LAK on r²SCAN geometries run on amorphous In-Zn oxide (In:Zn = 1:5), Zn atom (bonded to 4 O; 3.82 Å from the defect) at an O vacancy (charge 0; the missing O was bonded to 4 Zn; nearest metals Zn at 1.7 Å, Zn at 1.8 Å, Zn at 1.9 Å, Zn at 2.1 Å and Zn at 3.2 Å) (remark: such values missed their lab check; a learned potential made the glass; it may ionize in a larger cell) finished: ⁶⁷Zn quadrupolar coupling constant C_Q = 25.8 MHz
LC-ωPBE-D3(BJ)/SMD//B3LYP-D4 run on the aqueous cleavage of the Ga-N bond of GaF2(H2O)-NHGa(OH)2(H2O) (a cluster model of GaN) by H2O2 (keeping its O-O bond), 3 further explicit waters, etchant at 1 mol/L, a path on which the metal first binds the new group (remark: this method missed its lab check; includes the metal's uptake of water; the metal may hold too few waters; forms with a further bridge, which can be much lower, were left out) finished: Gibbs free energy of the reactant complex relative to the separated reactants at 25 °C = 1.4 kJ/mol, Gibbs energy of the first transition state relative to the separated reactants (2 Ga-O bonds form and H transfer, 25 °C) = 39.9 kJ/mol, free energy at 25 °C of the intermediate with the bond unbroken and a new non-aqua ligand on the metal centre, relative to the isolated reactants = 7.8 kJ/mol, Gibbs free energy change ΔG on going from the separated reactants to the second TS (Ga–N scission) at 25 °C = 81.2 kJ/mol, ΔG of the product complex vs. separated reactants (25 °C) = -7.4 kJ/mol
DFT-r2SCAN run on an extra Ru atom in amorphous GeO2, charge +1, mean over cells' lowest sites (remark: a learned potential made the glass) finished: net Bader charge of Ru = 1.27 e, net spin magnetization = 1 μB
r²SCAN+rVV10 run on SnS-type monolayer of SnGeS2 (Ge and S above, Sn and S below), second-lowest form kept from a search in a 2×2 cell, on the polar form's lattice, space group P1 (remark: not checked against measurements; only roughly relaxed, and may have returned to the polar or another known form) finished: energy difference ΔE relative to the polar phase = 84.00 meV per 4-atom cell, magnitude of the electrostatic potential step across it = 0.47 V, thickness t between the top and bottom planes of atoms = 3.18 Å
RPBE//r²SCAN+rVV10 run on monolayer Cl-terminated Ge(111) (one Cl per top Ge atom) after uptake of a further 9.6 Cl atoms per nm², reaction HCl(g) → Cl(surface) + 1/2 H2(g), surface area of 1.25 nm² per cell (remark: r2SCAN+rVV10 missed its lab check on metals; a rebuilt layer, which a real surface needn't reach) finished: mean ΔE_rxn from zero up to this coverage = -0.04 eV
harmonic transition-state theory on r²SCAN+rVV10//rev-vdW-DF2 run on SiCl3I* → SiCl2I* + Cl* on the Mo/Si-terminated (110) surface of tetragonal MoSi2 (remark: the same calculation in rev-vdW-DF2 missed its lab check on barriers; the barrier may be too low, as DFT didn't follow the whole path) finished: log10 k_fwd (s⁻¹) at 200 °C = 9.2, log10 k_fwd (s⁻¹) at 300 °C = 9.8, log10 k_fwd (s⁻¹) at 400 °C = 10.2, log10(k_rev/s⁻¹) at 300 °C, per site at unit coverages = 3.9, common logarithm of the reaction probability per molecule striking the surface from the gas at 300 °C = 0.0
r²SCAN on r²SCAN+rVV10 geometries run on non-crystalline Al2O3 carrying 7.2 OH per nm² of surface, Zr atom (bonded to 3 N and 5 C) of intact adsorbed ZrCp(NMe2)3, coverage = 0.45/nm2 (remark: one small patch, and a learned potential made the glass; the surface is metastable, as it has a lower form; at best metastable, as a reacted form is lower; a bond of the surface opens) finished: ground-state partial charge on Zr from Bader analysis = 2.27 e, Bader charge on core-ionised Zr, counting the hole's positive charge = 2.13 e, core-hole-induced increase in the adsorbate's Bader electron count (overestimates CT) = 0.10
harmonic transition-state theory on rev-vdW-DF2 run on the reaction Si2H6* → 2 SiH3* on Mo(321) precovered with 3.6 N(CH3)2 per nm², 1.11 nm² cell (remark: this method missed its lab check on clean surfaces' barriers; the layer rearranges into a higher form than its reference, and a lower one may exist; getting through the layer probably has a higher barrier; only an estimate, as no saddle converged) finished: log10 of the unblocked reaction probability per gas-surface encounter at 300 °C (no blocking by the layer) = -1.3